Computed values

With r2SCAN meta-GGA, we obtain for rhombohedral AlH₃ (R-3c, rhombohedral) (-0.75% (10-10) biaxial strain) an energy relative to the unstrained structure of 0.411 meV per atom and an average in-plane normal stress (+ tensile, − compressive) of -0.970 GPa.
Calculations on rhombohedral Al₂YLaO₆ (R32, rhombohedral) (+1% strain along the [0001] axis, no transverse cell relaxation) with SevenNet-l3i5+D3(BJ) (machine-learned potential) yield an energy relative to the unstrained structure of 1.173 meV per atom and a tension-positive uniaxial stress of 3.508 GPa.
With bond-order (force field), we obtain for ZnTe (F-43m) (+1.5% biaxial strain in the (110) plane, other dimensions held) an energy relative to the unstrained structure of 4.783 meV per atom and an average in-plane normal stress (+ tensile, − compressive) of 1.767 GPa.
With GGA-PBEsol, we obtain for FeB-type TiSi (+2.4% (001) biaxial strain) an energy relative to the unstrained structure of 15.94 meV per atom and an average in-plane normal stress (+ tensile, − compressive) of 7.221 GPa.
Calculations on monoclinic Ti₆Hf₂CN₃ (C2/m, monoclinic) (-4.5% strain along the [100] axis, no transverse cell relaxation) with PET-MAD-S 1.6 (machine-learned potential) yield an energy relative to the unstrained structure of 23.89 meV per atom and a tension-positive uniaxial stress of -12.33 GPa.
Calculations on hexagonal AlNiZr (P-62m, hexagonal) ((0001)-plane biaxial strain: -4.5%, cell clamped out of plane) with GGA-PBEsol (remark: doubtful) yield an energy relative to the unstrained structure of 66.15 meV per atom.
Calculations on a 2D sheet of PtZrS₄ (uniaxial strain εyy = -1%, y in-plane and ⊥ shortest lattice vector) with GGA-PBE yield an energy relative to the unstrained structure of 0.658 meV per atom and a 2D uniaxial stress σ (positive in tension) of -0.495 N/m.
Calculations on tetragonal Mo₂N (I4₁/amd, tetragonal) (-2% (001) biaxial strain) with MACE-MPA-0 (machine-learned potential) yield an energy relative to the unstrained structure of 20.01 meV per atom and an average in-plane normal stress (+ tensile, − compressive) of -14.38 GPa.
With MACE-MPA-0 (machine-learned potential), we obtain for trigonal Zn₂SSe (P3m1, trigonal) (+1.5% [11-20] uniaxial strain) an energy relative to the unstrained structure of 1.146 meV per atom and a tension-positive uniaxial stress of 1.108 GPa.
Calculations on monoclinic MoWCa₂O₈ (C2, monoclinic) (-2.4% [010] uniaxial strain) with GGA-PBE yield an energy relative to the unstrained structure of 1.073 meV per atom and a tension-positive uniaxial stress of -0.805 GPa.
With PBE+D3(BJ), we obtain for Mo3ReS8 (Imm2) (+2.4% uniaxial strain along [100], other dimensions held) an energy relative to the unstrained structure of 4.896 meV per atom and a tension-positive uniaxial stress of 3.738 GPa.
With GGA-PBEsol, we obtain for orthorhombic Li₈SiGeO₈ (Amm2, orthorhombic) (-0.8% [010] uniaxial strain) an energy relative to the unstrained structure of 0.348 meV per atom and a tension-positive uniaxial stress of -1.158 GPa.